DFT results

When cubic perovskite barium ruthenate is calculated with DFT (PBEsol), the formation enthalpy is -1.85 eV per atom.
We ran WC on ZrMgN2 (R-3m, No. 166) and found that its formation enthalpy is -1.73 eV per atom.
We ran PBE+D3(BJ) on ordered AlP0.5Sb0.5 (P3m1, No. 156) and found that its formation enthalpy is -0.25 eV per atom.
When PbSi11 (P3m1, No. 156) is calculated with DFT-LDA, the formation enthalpy is 0.11 eV per atom.
When an atomically thin sheet of SnMoS2Se2 is calculated with DFT (r2SCAN), the formation enthalpy is -0.40 eV per atom.
We ran DFT (PBE) on In11Ni6Tm5 (Cmmm, No. 65) and found that its formation enthalpy is -0.38 eV per atom.
When PtBi2 (platinum dibismuthide) (P-3m1, No. 164) (started as C2/m) is calculated with PET-MAD-S 1.6 (machine-learned potential), the formation enthalpy is -0.21 eV per atom.
When NbCrC2 (P4/mmm, No. 123) is calculated with revPBE, the formation enthalpy is -0.18 eV per atom.
We ran DFT (PBEsol) on SrHfO3 (strontium hafnate) (P4/mbm, No. 127) and found that its formation enthalpy is -3.48 eV per atom. Experiment gives SrHfO3 (monoclinic) a formation enthalpy of -1827 kJ/mol.
We ran DFT (PBE) on Mo2WTa (P2/m, No. 10) and found that its formation enthalpy is -0.09 eV per atom.
We ran DFT (PBE) on Ni3Fe3Se4 (Cm, No. 8) (remark: doubtful: it includes the strain energy of another functional's geometry) and found that its formation enthalpy is -0.06 eV per atom.
When Al4Ni3Pd (P4/mmm, No. 123) is calculated with rSCAN (remark: doubtful: it includes the strain energy of another functional's geometry), the formation enthalpy is -0.73 eV per atom.
We ran DFT (PBE) on GaLiCs2Cl6 (Fm-3m, No. 225) and found that its formation enthalpy is -1.67 eV per atom.
We ran MACE-MPA-0 (machine-learned potential) on H2CdSiO4 (Pm) and found that its formation enthalpy is -1.70 eV per atom.
We ran rev-vdW-DF2 on AgAlTe2 (R3m) and found that its formation enthalpy is -0.04 eV per atom.
We ran DFT (r2SCAN) on Sn3Zr2O10 (Cmmm, No. 65) and found that its formation enthalpy is -2.58 eV per atom.